- LuNbO4 (lutetium niobate) (I41/amd), at 6 GPa: HSE calculated smallest direct gap 5.647 eV
- half-Heusler YNiBi (F-43m), at 2 GPa: GGA-PBEsol (remark: doubtful: the gap is so narrow that the bands may be inverted) mean electron mass 0.70 m_e
- In2Al5N4As3 (Cm): r²SCAN calculated band gap 0.00 eV
- ZnAg6Al (P-6m2): LDA (VWN) density of states within about 0.2 eV of the Fermi level 0.320 states/eV per atom
- AlInGa2As3Sb (Amm2): PET-MAD-S 1.6 (machine-learned potential) (remark: without LO-TO splitting) top optical phonon 321 cm-1
- HgZn3S3Te (R3m), -0.8% uniaxial strain along [1-100]: GGA-PBEsol (remark: doubtful: the cells may differ in a second way, such as a distortion that only some of them made, so their differences needn't come from the stated change) energy relative to the unstrained cell -0.600 meV/atom, uniaxial stress, positive in tension 0.114 GPa
- ordered In0.25Al0.75P (Amm2), on the lattice of InAl3As4: DFT-LDA calculated band gap 1.46 eV
- Ba2IrAgC (P4/mmm): DFT-LDA density of states within about 0.2 eV of the Fermi level 0.441 states/eV per atom